Computed values

| Crystal | Symmetry | System | Functional | Remark | Result |
|---|---|---|---|---|---|
| IrCoGe4 (iridium cobalt germanide) | P4/mmm, tetragonal | (1 0 1) face, 13.3 Å film | OFR2 | - | work function Φ 4.66 eV |
| L12 AuCu3 | Pm-3m, cubic | - | HISS | - | density of states within about 0.4 eV of the Fermi energy 0.211 states/eV per atom |
| Sc2ZnGa intermetallic | P4/mmm, tetragonal | Al_Ga defect, 1 in 8 | DFT-LDA | doubtful: it includes the strain energy of another functional's geometry | ΔE_sub 0.41 eV |
| Cd5ZnSTe5 | P3m1, trigonal | neutral V_Cd defect (site 4 of 5), 36-atom cell | r²SCAN | - | mean outward NN displacement Δr around the defect 0.091 Å; maximum displacement of a host atom from its unrelaxed position 0.368 Å |
| TaCrGe (tantalum chromium germanide) | P-62m, hexagonal | (10-10) face, 17.4 Å film | r²SCAN | doubtful | γ_surf 2.34 J/m² |
| Sr4MnRe3Si4 (strontium manganese rhenium silicide) | I-42m, tetragonal | - | PET-OMat-S (machine-learned potential) | not the ground state | isotropic shear modulus μ (Hill approximation) 15.66 GPa; Young's modulus E in the Hill approximation 41.35 GPa; largest normal-mode wavenumber at the simulation cell's Brillouin-zone center 358.3 1/cm; mixing energy relative to SrMnSi and SrReSi in the P4/nmm structure -12.90 meV atom⁻¹; Poisson's ratio (Voigt–Reuss–Hill average) 0.320; polycrystalline longitudinal sound velocity 3.105 km s⁻¹ |
| ZrAu2Ga intermetallic | Fm-3m, cubic | Cd_Au defect, 1 in 16 | TM | - | density of states within about 0.4 eV of the Fermi energy 0.388 states/eV per atom |
| stannite Ag2CdGeSe4 | I-42m, tetragonal | Zn_Ag defect, 1 in 8 | r²SCAN | - | cell length a 5.940 Å; unit cell dimension c 11.97 Å; average of the 4 shortest interatomic distances from the doping site 2.484 Å; lattice volume change on a per-atom basis -0.160 % |
| Ta3Te2Se4 | Cm | - | MACE-MPA-0 (machine-learned potential) | doubtful: it includes the strain energy of another functional's geometry | mixing energy relative to TaTe2 and TaSe2 in the C2/m structure 13.73 meV atom⁻¹ |
| Ga3Al3P2As4 | Pmm2, orthorhombic | Si_Ga defect (next to 3 As and 1 P), 1 in 6 | PBEsol+D3(BJ) | doubtful: it includes the strain energy of another functional's geometry | ΔE_sub 1.27 eV |
| Cu2GeSSe2 | Imm2 | (010) surface, 11.5 Å film | r²SCAN | - | density of states within about 0.2 eV of the Fermi energy 0.158 states/eV per atom |
| wolframite-type InVO4 | P2/c | Fe substituting for V, 1 in 4 | PBEsol+SOC | - | total spin magnetic moment of the cell 2.998 Bohr magnetons; maximum local spin moment 2.139 Bohr magnetons; largest orbital moment magnitude on any atom 0.006 Bohr magnetons |
| Nb2W5C2N5 | P-6m2, hexagonal | - | LDA+SOC | - | density of states within about 0.4 eV of the Fermi energy 0.337 states/eV per atom |
| NbV3Te8 | R-3m | sheet, 2 layers | DFT-LDA | doubtful: the cells may differ in a second way, such as a distortion that only some of them made, so their differences needn't come from the stated change | work function Φ 5.03 eV |
| AgCu7 | I4/mmm | - | EAM (force field) | - | isotropic shear modulus μ (Hill approximation) 46.41 GPa; Young's modulus E in the Hill approximation 125.6 GPa; second-order elastic constant C11 176.5 GPa; second-order elastic constant C12 130.0 GPa; second-order elastic constant C13 125.6 GPa; second-order elastic constant C33 167.8 GPa |
| Cu3Sn intermetallic | P6_3/mmc, hexagonal | Cd_Cu defect, 1 in 18 | optB88-vdW | - | density of states within about 0.4 eV of the Fermi energy 0.250 states/eV per atom |